DFT results

Compound  Space group  Functional  Remark  Result
BaTb₂NiO₅  Immm  r²SCAN+U  4f levels left out; 4f moments left out  gap slope with pressure -29.6 meV/GPa; theoretical gap slope with log volume 4.30 eV; theoretical least direct gap slope with log volume 3.38 eV; log moment slope with log volume 0.04; hydrostatic bulk modulus 145 GPa
La₄N₂Se₃  C2/c  r²SCAN+rVV10  -  gap slope with pressure -12.5 meV/GPa; theoretical gap slope with log volume 0.83 eV; theoretical least direct gap slope with log volume 0.95 eV; hydrostatic bulk modulus 66.5 GPa
Na₂CaP₄O₁₂  P4/nbm  DFT-r2SCAN  -  gap slope with pressure 48.4 meV/GPa; theoretical gap slope with log volume -3.31 eV; theoretical least direct gap slope with log volume -3.31 eV; hydrostatic bulk modulus 68.4 GPa
Ta2CoIrSn2  Pm  DFT-r2SCAN  -  gap slope with pressure 1.8 meV/GPa; theoretical gap slope with log volume -0.33 eV; theoretical least direct gap slope with log volume -0.36 eV; hydrostatic bulk modulus 187 GPa
KGd(CO3)2  C2/c  DFT-r2SCAN  -  gap slope with pressure 67.1 meV/GPa; theoretical gap slope with log volume -3.52 eV; theoretical least direct gap slope with log volume -3.64 eV; log moment slope with log volume 0.01; hydrostatic bulk modulus 52.4 GPa
SrNiOS  P4/nmm  DFT-r2SCAN  -  gap slope with pressure -23.9 meV/GPa; theoretical gap slope with log volume 1.77 eV; theoretical least direct gap slope with log volume 1.74 eV; log moment slope with log volume 0.11; hydrostatic bulk modulus 73.8 GPa
half-Heusler LiMgBi  -  r²SCAN+rVV10  -  gap slope with pressure 127 meV/GPa; theoretical gap slope with log volume -4.54 eV; theoretical least direct gap slope with log volume -4.54 eV; hydrostatic bulk modulus 35.7 GPa
C₁₄H₁₃PS  P2₁  r²SCAN+rVV10  -  gap slope with pressure -67.3 meV/GPa; theoretical gap slope with log volume 0.69 eV; theoretical least direct gap slope with log volume 0.62 eV; hydrostatic bulk modulus 10.3 GPa
MgAl₂S₄ (magnesium thioaluminate)  R3̄m  r²SCAN+rVV10  -  gap slope with pressure -24.1 meV/GPa; theoretical gap slope with log volume 0.91 eV; hydrostatic bulk modulus 37.9 GPa
BaTb₂PdO₅  P4/mbm  DFT-r2SCAN  4f levels left out  gap slope with pressure 20.3 meV/GPa; theoretical gap slope with log volume -3.00 eV; theoretical least direct gap slope with log volume -3.20 eV; hydrostatic bulk modulus 148 GPa
LiGeSe2  P-1  DFT-r2SCAN  -  gap slope with pressure 4.9 meV/GPa; theoretical gap slope with log volume -0.10 eV; theoretical least direct gap slope with log volume -0.08 eV; hydrostatic bulk modulus 20.7 GPa
RbAsF₆ (rubidium hexafluoroarsenate)  R3̄  DFT-r2SCAN  -  gap slope with pressure 98.3 meV/GPa; theoretical gap slope with log volume -1.77 eV; theoretical least direct gap slope with log volume -1.77 eV; hydrostatic bulk modulus 18.1 GPa
Rb₃Fe₂Cl₉  P3̄m1  r²SCAN+U+rVV10  -  gap slope with pressure -9.2 meV/GPa; theoretical gap slope with log volume 0.23 eV; theoretical least direct gap slope with log volume 0.60 eV; log moment slope with log volume 0.05; hydrostatic bulk modulus 24.8 GPa
gamma-LiV₂O₅  -  r²SCAN+U  -  gap slope with pressure -4.0 meV/GPa; theoretical gap slope with log volume 0.28 eV; theoretical least direct gap slope with log volume 0.24 eV; log moment slope with log volume 0.07; hydrostatic bulk modulus 68.8 GPa
Y₃NiAlS₇  P6₃  DFT-r2SCAN  -  gap slope with pressure -25.7 meV/GPa; theoretical gap slope with log volume 1.74 eV; theoretical least direct gap slope with log volume 1.37 eV; log moment slope with log volume 0.11; hydrostatic bulk modulus 67.4 GPa
Mo₂O₅ (molybdenum pentoxide)  Pmmn  r²SCAN+U+rVV10  -  gap slope with pressure -34.0 meV/GPa; theoretical gap slope with log volume 3.94 eV; theoretical least direct gap slope with log volume 3.36 eV; log moment slope with log volume 0.47; hydrostatic bulk modulus 116 GPa
dysprosium aluminate perovskite  -  DFT-r2SCAN  4f levels left out  gap slope with pressure 5.6 meV/GPa; theoretical gap slope with log volume -1.19 eV; theoretical least direct gap slope with log volume -0.90 eV; hydrostatic bulk modulus 212 GPa
BaSmFe₂O₅  P4/mmm  r²SCAN+U  4f levels left out; 4f moments left out  gap slope with pressure 29.0 meV/GPa; theoretical gap slope with log volume -4.10 eV; theoretical least direct gap slope with log volume -4.56 eV; log moment slope with log volume 0.06; hydrostatic bulk modulus 141 GPa
Gd₃AlCrS₇  P1  DFT-r2SCAN  -  gap slope with pressure -12.5 meV/GPa; theoretical gap slope with log volume 0.80 eV; theoretical least direct gap slope with log volume 0.47 eV; log moment slope with log volume 0.05; hydrostatic bulk modulus 64.4 GPa
CaPd₃Ti₄O₁₂  Im3̄  DFT-r2SCAN  -  gap slope with pressure 6.4 meV/GPa; theoretical gap slope with log volume -1.48 eV; theoretical least direct gap slope with log volume -1.48 eV; hydrostatic bulk modulus 232 GPa
MgZnNiF6  P-31c  r²SCAN+U  -  gap slope with pressure 13.3 meV/GPa; theoretical gap slope with log volume -1.46 eV; theoretical least direct gap slope with log volume -1.41 eV; log moment slope with log volume -0.02; hydrostatic bulk modulus 110 GPa
SrPdTe  I41md  r²SCAN+rVV10  -  gap slope with pressure -24.8 meV/GPa; theoretical gap slope with log volume 1.57 eV; theoretical least direct gap slope with log volume 1.69 eV; hydrostatic bulk modulus 63.0 GPa
C12H13NO4  P-1  r²SCAN+rVV10  -  gap slope with pressure -75.2 meV/GPa; theoretical gap slope with log volume 0.77 eV; theoretical least direct gap slope with log volume 0.53 eV; hydrostatic bulk modulus 10.3 GPa
La2CuSnO6  P21/m  DFT-r2SCAN  -  gap slope with pressure -9.8 meV/GPa; theoretical gap slope with log volume 1.45 eV; theoretical least direct gap slope with log volume 1.35 eV; log moment slope with log volume 0.36; hydrostatic bulk modulus 147 GPa